Compound, Symmetry, System, Theory, Theoretical E_g [eV], lab value
α-germanium monoselenide, -, [010] axis strained uniaxially by -0.75%, r2SCAN, 1.0, "unstrained GeSe (orthorhombic distorted rocksalt, Pnma): band gap = 1.1 eV"
Au2GeSe3, No. 44, -, AM05, 0.0, -